At the HSE06 on r2SCAN geometries level, an O atom (bonded to 2 In and 1 Ga; 2.85 Å from the defect) at an O vacancy (charge +2; the missing O was bonded to 1 In and 2 Ga; nearest metals In at 2.0 Å, Ga at 2.7 Å, Ga at 3.0 Å, Ga at 3.2 Å and Ga at 3.7 Å) in amorphous InGaZnO4 of low density (4.75 g/cm³) (remark: such values missed their lab check; a learned potential made the glass; includes a lasting rearrangement of the glass) shows a ¹⁷O C_Q of 6.61 MHz.